Computed values

gaseous Ni(C13H15)2 (C13H15 has SMILES CC(C)(C)[c-]1ccc2ccccc21), from the crystal with space group P-1, 2 formula units per primitive cell; rev-vdW-DF2; μ 0.00 D; mean bond length ⟨d(Ni–C)⟩ 2.046 Å
isolated slab with 8 metal-atom layers built from bulk ferroelectric Pca21 HfO₂ in the (101) orientation, polar axis c, with 4 H2O taken up on each face and 1 × (H⁺ taken off on the positive face and H⁺ added on the negative face) per 36 Å² cell; one-shot HSE06 on r²SCAN+rVV10 orbitals and geometries (remark: not checked against measurements); surface energy γ (mean of both faces, relative to the crystal and free H2O at 0 K) -0.32 J m-2; energy above the monoclinic bulk (space group P21/c), with H₂O referenced to the free molecule at 0 K -19.3 meV per cation; parent bulk phase energy with the monoclinic (P21/c) bulk set to zero 71.9 meV per cation; cumulative H₂O adsorption energy per cell on the initially bare film (negative if energetically favoured) -10.233 eV
dimerized Si(100) (2×1) with a monolayer of H, one on each dimer atom, C atom (in C5H5Ru; bonded to H, 2 C and Ru; one of 5 alike) of the adsorbed product of the step Si-H* + RuCp2 → Si-Ru(C5H5)* + CpH, coverage 0.85 per nm²; r²SCAN ΔSCF on r²SCAN+rVV10 geometries (remark: not checked against measurements; the product may have lower forms; less sure, as electrons probably drifted into a level that the hole pulls down); core-level C 1s binding-energy shift (relative to C bonded to H, 2 C and Ru in gaseous RuCp2) -0.34 eV; final-state (screening) part of the C 1s shift (relative to C bonded to H, 2 C and Ru in gaseous RuCp2) -1.79 eV
amorphous InGaZnO₄ with a low mass density of 5.24 g cm⁻³, In atom (neighbours O at 2.10, 2.11, 2.16 and 2.17 Å; nearest metal In at 3.15 Å; 1.96 Å from the defect) with the most spin in its sphere at an O vacancy (charge +1; the missing O was bonded to 2 In and 1 Ga; nearest metals In at 1.9 Å, In at 2.0 Å, Ga at 2.1 Å, Ga at 2.9 Å and In at 3.5 Å); HSE06 on r²SCAN geometries (remark: not checked against measurements; a learned potential made the glass; this method's Ga and In couplings were 30 to 70% too small in two measured radicals; the isotropic part lacks core polarization; this form is never the stable one in HSE06); A_iso(¹¹⁵In) 2588 MHz; principal hyperfine parameter Aii of ¹¹⁵In (smallest in magnitude) 2527 MHz; principal value of A(¹¹⁵In) with the second-largest magnitude 2530 MHz; ¹¹⁵In HFCC (largest-magnitude principal component) 2709 MHz